DFT results

PET-OMAD-S (machine-learned potential) run on Al2SbBi (space group I-42d) (remark: without LO-TO splitting) finished: top zone-centre optical mode = 325 cm-1
r2SCAN run on Na1 S2 Sc1 (space group R-3m, #166), constrained to the ScCuS2 lattice (remark: without LO-TO splitting) finished: top zone-centre optical mode = 565 cm-1
MACE-MPA-0 (machine-learned potential) run on Ir1 V3 Zr2 (space group R-3m, #166) (remark: without LO-TO splitting) finished: top zone-centre optical mode = 218 cm-1
PET-OMat-S (machine-learned potential) run on nickel metavanadate (space group C2/m, #12) (remark: doubtful: it relaxed to a cell whose proportions differ from the given one's by over 8%; without LO-TO splitting) finished: top zone-centre optical mode = 968 cm-1
HSE06 run on Al1 Mn2 Si1 (space group P4/mmm, #123) (remark: doubtful: the cells may be in different spin or electronic states, so their differences needn't come from the stated change; without LO-TO splitting) finished: top zone-centre optical mode = 410 cm-1
HSE06 run on Be3 Cd1 Te4 (space group Pmm2, #25) (remark: without LO-TO splitting) finished: top zone-centre optical mode = 507 cm-1
rVV10 run on iodine monobromide (space group P21/c, #14) (remark: without LO-TO splitting) finished: top zone-centre optical mode = 200 cm-1
AM05 run on LiCo2Si (space group Fm-3m) (remark: without LO-TO splitting) finished: top zone-centre optical mode = 561 cm-1
HSE06 run on MgYPt2 (space group P4/mmm) (remark: without LO-TO splitting) finished: top zone-centre optical mode = 329 cm-1
r2SCAN run on lithium hexafluorotitanate (space group P-31m, #162), under +3.38% shear between [0001] and [1-100] (remark: without LO-TO splitting) finished: top zone-centre optical mode = 606 cm-1
PET-MAD-S 1.6 (machine-learned potential) run on Ca1 N1 Rh1 (space group P4/mmm, #123) (remark: without LO-TO splitting) finished: top zone-centre optical mode = 816 cm-1
optB86b-vdW run on Al1 Pt2 Rh1 (space group P4/mmm, #123) (remark: without LO-TO splitting) finished: top zone-centre optical mode = 239 cm-1